Computed values

Compound  Symmetry  Method  Result  expt.
Mg3TeS2  Pnma  r2SCAN meta-GGA  formation energy -1.42 eV/atom  -
Cs2LiRuBr6  #164  r²SCAN+rVV10  net magnetic moment 0.00 μB/atom  -
Li2BaGeSe4  #121  DFT (PBE)  density 4.26 g/cm³; energy above competing phases -33 meV/atom; cohesive energy 3.58 eV/atom  density 4.431 g/cm³ (tetragonal, calculated from X-ray cell)
ordered Ba0.5Sr0.5SnN2  #82  r2SCAN meta-GGA  calculated band gap 1.68 eV  -